Crystal	Symmetry	System	Functional	Result
Sc2GaGeO2	P4/mmm	-	DFT-PBEsol	net magnetization 0.00 μ_B/atom
Ba2Sr2NiCrOs2O12	R-3m	-	DFT-r2SCAN	B0 166 GPa
HfTa3Ge4As4	P4mm	-	Meep, on r²SCAN	wire-grid polarisation extinction ratio for 365 nm light 50.8 dB; 365 nm transmittance as a wire-grid polarizer 59 %
Ag3AuSb4Te4	Pc	temperature: 600, bands: hse06, carriers: holes, doping: 19	perturbation theory (r²SCAN)	electronic dielectric constant supplied to AMSET 29.5